Calculated properties

CHNC(CH3)NC adsorbed on Al/Ru-terminated RuAl(110); optB88-vdW//rev-vdW-DF2 (remark: the same calculation in rev-vdW-DF2 missed its lab check); formation energy (against CH4(g), NH3(g) and H2(g)): 4.14 eV
tetragonal SrTiO3 (I4/mcm), Ag on Ti's site, charge -2, spin 1/2, about Ci symmetry, nucleus: O with 1 Ti at 1.76 Å, 1 Ag at 2.24 Å and 3 Sr at 2.50 to 3.01 Å, 2.24 Å from the atom with the most spin, mean of 2 alike; HSE06 hybrid DFT (remark: some of the distortion may be the host's own); principal ¹⁷O hyperfine value (smallest in size): -1.08 MHz; principal ¹⁷O hyperfine value (middle in size): -1.20 MHz; principal ¹⁷O hyperfine value (largest in size): -7.84 MHz; core-polarization part of the isotropic ¹⁷O hyperfine coupling: 1.50 MHz
slab of Pca2_1 ZrO2(001) in contact on both sides with the Co face of short-circuited CoSi2(001) electrodes, 8 cation planes thick, fluorite-type CoSi2 strained to fit the film, abrupt single-domain model, polarization counted from cubic fluorite, polarized from bottom to top, with one O moved from the film's outermost layer into the electrode at the bottom interface, one per 53 Å², neutral cell; PBEsol on r²SCAN+rVV10 geometries (remark: the same calculation in r2SCAN+rVV10 missed its lab check); energy to move that O into the electrode: 2.33 eV
the reactant complex of the gas-phase protolysis Pt(MeCp)(CH3)2Cl + HCl → Pt(MeCp)(CH3)Cl2 + CH4, singlet; ωB97X-D3(BJ); Pt-C distance (bond that the reaction breaks): 2.05 Å; Pt-C Mayer bond order (bond that the reaction breaks): 0.94; H-Cl distance (bond that the reaction breaks): 1.31 Å; H-Cl Mayer bond order (bond that the reaction breaks): 0.88; Pt-Cl distance (bond that the reaction forms): 3.99 Å; Pt-Cl Mayer bond order (bond that the reaction forms): 0.05
cubic carbon (C) (#227), substitutional Se, charge state -1, total spin 1/2, point group approx. Cs; HSE06 hybrid DFT (remark: this charge is never the stable one; probably depends on the cell's size); net spin on all the C atoms: 0.79 electrons; net spin on all the Se atoms: 0.21 electrons
MoO2Cl2 adsorbed on Cu(100), with half a layer of Cl in fourfold hollows (c(2×2)), coverage 0.99 per nm², intact; r²SCAN+rVV10; deformation energy of the surface: 0.00 eV; deformation energy of the adsorbate: 0.01 eV; interaction energy of the deformed adsorbate and surface: -0.44 eV; nonlocal dispersion term of the adsorption energy: -0.31 eV; zero-point energy change on adsorption: 0.01 eV; highest harmonic wavenumber of the adsorbate: 1031 cm-1
gallium nitride (GaN), pair made of a Ga vacancy and an In substitutional on Ga, charge -1, spin 1, about Cs symmetry, nucleus: In with 4 N at 2.04 to 2.19 Å, part of the defect, 4.57 Å from the atom with the most spin; HSE06 hybrid DFT (remark: the isotropic part lacks core polarization); isotropic ¹¹⁵In hyperfine coupling a: -17.8 MHz; axial ¹¹⁵In hyperfine coupling b (A∥ = a + 2b): 0.95 MHz
cubic Y2O3 (Ia-3), Ca on Y's site next to interstitial H, in its lowest form at each charge; HSE06 hybrid DFT (remark: the supercell may bias an open shell's anisotropy; not checked against measurements); slope of the formation energy with tensile biaxial strain in the (001) plane (charge +1, Fermi level at the valence band top, minimum over orientations): -97 meV/%; slope of the formation energy with tensile biaxial strain in the (001) plane (charge +1, Fermi level at the valence band top, maximum over orientations): 10 meV/%; slope of the formation energy with tensile strain under uniaxial stress along [110] (charge +1, Fermi level at the valence band top, minimum over orientations): -51 meV/%; slope of the formation energy with tensile strain under uniaxial stress along [110] (charge +1, Fermi level at the valence band top, maximum over orientations): 4 meV/%